First-principles data

[r2SCAN] Zr₃Ga₂ (P4/mbm), (301) face: work function = 3.98 eV